Simulation summary

amorphous SiO2 with 4.1 F per nm², etch step (*O)SiF3 + HF(g) → *OH + SiF4(g) (HF breaking the last Si-O back bond; once the site has reacted with 1 HF), at the Si that starts bonded to F at 1.56, F at 1.57, F at 1.57 and O at 1.61 Å, whose 1.61 Å bond breaks, 1.45 nm² cell by r2SCAN+rVV10 (remark: not checked against measurements; one patch of a glass that a learned potential made; one site of one small amorphous model; the surface is metastable, as it has a lower form) → adsorption energy before reaction (negative if bound) -0.26 eV, reaction energy (from the separated reactants to the separated products) -0.26 eV, reaction energy (from the separated reactants to the adsorbed products, before desorption) -0.52 eV, desorption energy of the gaseous product 0.26 eV
clean stepped Si(001)-2×1 with rebonded SB steps, reaction H2O(g) → OH* + H* (dissociative adsorption) at the two atoms of the upper terrace's last dimer (bare Si and bare Si), surface cell area 4.73 nm² by HSE06-D3(BJ)//r2SCAN+rVV10 (remark: not checked against measurements; the steps were kept buckled, though a level form with spins is lower in some methods) → adsorption energy before reaction (negative if bound) -0.93 eV, reaction energy (from the separated reactants to the product) -2.48 eV